Ce1 Pt1 Si1 (I4<sub>1</sub>md, no. 109) by PBEsol → volume per atom 20.2 Å³ per atom